DFT results

1. FO2V (#14), (10-2) slab: r²SCAN+U+rVV10 surface energy per unit area 0.3 J m⁻²